Simulation summary

- zinc-blende InSb (space group F-43m), (100) surface: r²SCAN+rVV10 surface energy γ 0.67 J m⁻²
- S1 Se2 Zr2 (space group C2/m), (010) face: r2SCAN meta-GGA surface energy γ 0.53 J m⁻²
- neodymium thallium nitride (Nd3TlN) (space group Pm-3m), (100) face: r2SCAN meta-GGA surface energy γ 1.01 J m⁻²
- B2 Ba1 O7 Sb2 (space group R32), (10-14) face: r²SCAN+rVV10 surface energy γ 0.62 J m⁻²
- LiBi (space group P4/mmm), (101) surface: r2SCAN meta-GGA surface energy γ 0.34 J m⁻²
- A15 Nb3Pt (space group Pm-3n), (321) face: r2SCAN meta-GGA surface energy γ 2.58 J m⁻²
- calcium magnesium oxide (CaMgO2) (space group Pmmn), (010) face: r²SCAN+rVV10 surface energy γ 0.92 J m⁻²
- Ba2Ca2Al15 intermetallic (space group R-3m), (10-14) face: DFT (PBEsol) surface energy γ 0.76 J m⁻²
- zirconium niobium germanide (Zr3Nb2Ge3) (space group P6_3/mcm), (10-11) face: r2SCAN meta-GGA surface energy γ 2.11 J m⁻²
- LiNi2Ga (space group I4/mmm), (112) surface, no spin: r2SCAN meta-GGA surface energy γ 1.43 J m⁻²
- scandium ruthenium silicide (ScRuSi) (space group P-62m), (0001) face: r2SCAN meta-GGA surface energy γ 2.28 J m⁻²
- Pd6Ag5Sn intermetallic (space group P2/m), (001) face: RPBE surface energy γ 0.76 J m⁻²